With DFT (r2SCAN), we obtain for Ba3YIn2O4 (P21/m) a crystallographic density Dx of 5.78 g cm⁻³, an energy relative to competing phases of 60 meV atom⁻¹, a cohesive energy per atom of 5.07 eV per atom and a density of states at the Fermi level of 0.06 per eV per atom.
Calculations on MgAuScO3 (R3m) with DFT (r2SCAN) yield a ΔHf of -2.6 eV per atom.
Calculations on LiAlGeSe4 (I-4) (start: r²SCAN) with G0W0 from r2SCAN yield a minimum direct band gap Eg (G0W0 on r2SCAN) of 3.72 eV and a direct QP gap minus fundamental QP gap (G_0W_0 from r2SCAN) of 0.34 eV.
Calculations on NaGeS2 (P2/m) with hybrid DFT (HSE06) yield a ΔHf of -0.8 eV per atom.
With the study of adsorption in HSE06+D4 (starting from r2SCAN's structures), we obtain for In3AlN4 (210) (Pmn21) an O adsorption energy (HSE06+D4) of 1.63 eV, a S adsorption energy (HSE06+D4) of -0.80 eV and a difference in adsorption energies ΔE_ads(O) − ΔE_ads(S) from D4-corrected HSE06 of 2.43 eV.
With r2SCAN+U, we obtain for Ni7Al2O10 (Pmma) a net magnetization of 0.0 Bohr magnetons per atom.
With r2SCAN's harmonic phonons, and in part a learned potential's expansion of a structure that it relaxed and DFT didn't, we obtain for chalcopyrite CuAlS2 a band-gap ZPR with r2SCAN phonons of -83 meV, a vibrational correction to the static bandgap at 300 K from r2SCAN lattice dynamics of -122 meV and a band gap temperature coefficient near 300 K (r2SCAN phonons) of -0.429 meV/K.
Calculations on RbScF4 (Cmcm) with hybrid DFT (HSE06) yield a computed minimum direct band gap of 8.69 eV.
With DFT (r2SCAN), we obtain for In3AlP4 (P-43m) a modulus of rigidity (G) of 38 GPa and an elastic modulus of 97 GPa.
Calculations on K2Ba2Te3 (P4/nmm) with r2SCAN+rVV10 yield a ΔHf of -1.7 eV per atom.
Calculations on Ta3Al2C (P4132) with DFT (r2SCAN) yield an atomic volume of 15 Å³ per atom.
With DFT (r2SCAN), we obtain for LiIrSi2 (Cmcm) an atomic volume of 14 Å³ per atom.
Calculations on Na8HgTe4 (P4/mmm) with r2SCAN+rVV10 yield an atomic volume of 30 Å³ per atom.
With HSEsol, we obtain for Mg6Zn7InTe7Se7 (R3) a crystallographic density Dx of 4.69 g cm⁻³ and an energy relative to competing phases of 67 meV atom⁻¹.
With DFT (r2SCAN), we obtain for CaZnMoO5 (C2/m) a self-trapping energy of the electron polaron of 1.03 eV, a depth of the electron polaron state below the conduction band minimum of 2.15 eV and an electron self-trapping energy at a metal or metalloid site of 1.03 eV.
Calculations on CuPt3AlSn3Te4 (P1) with rev-vdW-DF2 yield a computed band gap of 0.0 eV.